hydroxylated α-cristobalite SiO2(101) (single silanols, 4.9 OH/nm²), reaction O-InMe2* + H2Se → O-InMe(SeH)* + CH4 (co-reactant's ligand exchange; following O-H* + InMe3 → O-InMe2* + CH4; the grafted In is bonded to one O and one OH of the surface), slab area 1.63 nm² per cell by r2SCAN+rVV10 => length of the new In-Se bond in the product 2.57 Å, length of the new H-O bond in the product 0.97 Å